[r²SCAN] H-decorated V_O near the interface between the (001) face of monoclinic HfO2 and amorphous SiO2, distance to interface 1 = 0.2 Å, in m-HfO2 (remark: one site in one model; the defect moves or rebonds away from this site; the passivant doesn't stay bonded at the defect; includes a wider rearrangement of the stack; its depth differs with its charge; not checked against measurements): binding energy (positive if bound) relative to interstitial H 3.2 Å into the amorphous SiO2 (Fermi level at the VBM of monoclinic HfO2) = -0.16 eV, binding energy (positive if bound) relative to interstitial H 3.2 Å into the amorphous SiO2 (Fermi level at mid-gap of monoclinic HfO2) = -0.16 eV